Calculated properties

With LDA, we obtain for BaPdCuGa2(110) surface (P4/nmm) (10.9 Å slab) (remark: doubtful: it includes the strain energy of another functional's geometry) a surface energy of 1.0 J/m².